Calculated properties

Task: estimate the r2SCAN+rVV10 result for the orthorhombic CsI3(1 0 2) surface in Pnma, #62.
Answer: specific surface energy 0.20 J m-2

Task: estimate the r²SCAN result for ZnRh2O4 spinel.
Answer: shear modulus μ 63 GPa and tensile modulus 171 GPa

Q: What does r²SCAN give for Nb6Ni6Zn in R-3m?
A: The highest magnetic moment on any atom is 0.30 μB, the magnetization is 0.08 T, the absolute DOS spin polarization at E_F is 6 % and the energy of the lowest non-ferromagnetic order relative to the ferromagnetic state is 6 meV per magnetic atom.

Task: estimate the r²SCAN result for hexagonal BaPt5 in P6/mmm, #191.
Answer: shear modulus μ 68 GPa and tensile modulus 179 GPa

Q: What does r²SCAN give for Sr4IrO6 in R-3c?
A: The elongation of the crystal's equilibrium form is 1.5, the Wulff shape flatness is 1, the dominant facet family's share of the equilibrium crystal shape (ECS) area is 50 %, the surface energy weighted by Wulff facet area fractions is 1.051 J m-2, the formation energy of a 5-nanometer particle is -2.376 eV per atom and the degree of sphericity of the equilibrium crystal habit is 0.93.

Q: What does r²SCAN give for the monoclinic Ba3SrRu2O9(1 1 2) surface in C2/c, #15?
A: The specific surface energy is 1.01 J m-2.

Task: estimate the a search for surface states (r2SCAN) result for wurtzite-stannite Cu2CdSiS4.
Answer: calculated band gap narrowing due to unoccupied surface states 0.00 eV, calculated extent of occupied surface states into the band gap 0.00 eV and calculated portion of the bandgap spanned by surface states 0.00 eV

When NbF4 (I4/mmm) is measured, the density is 4.13 g/cm³ (powder, calculated from measured cell, X-ray diffraction).
Task: estimate the r2SCAN+rVV10 result for tetragonal NbF4 in I4/mmm, #139.
Answer: ρ_calc 4.29 g/cm³, ΔE vs. competing phases 21 meV/atom and cohesive energy 5.31 eV per atom

Q: What does r²SCAN give for tetragonal ScZr2Sn in P4/mmm, #123?
A: The shear modulus μ is 36 GPa and the tensile modulus is 96 GPa.

Task: estimate the r²SCAN result for the monoclinic Cu8Mg4Ge4NTe15(2 1 0) surface in Cm, #8.
Answer: specific surface energy 0.41 J m-2

Task: estimate the r²SCAN result for the (310) surface of Sc4C3 in I-43d (remark: may be polar).
Answer: specific surface energy 1.95 J m-2

Q: What does LDA give for cubic Cu7Ge in Fm-3m, #225?
A: The K_0 is 178 GPa.

Q: What does r2SCAN+rVV10 give for La3Cu3Bi4 in I-43d?
A: The cell volume per atom is 25.2 Å3/atom.

Task: estimate the r²SCAN result for the (311) surface of Nb3Al3C in Fd-3m.
Answer: specific surface energy 2.25 J m-2

Task: estimate the r²SCAN result for neutral V_O in orthorhombic La3Nb8O24 in Pmm2, #25 (oxygen chemical potential at its upper limit).
Answer: formation enthalpy 4.85 eV

Q: What does r²SCAN give for cubic Mn4Ir7Ge6 in Im-3m, #229?
A: The cell volume per atom is 15.3 Å3/atom.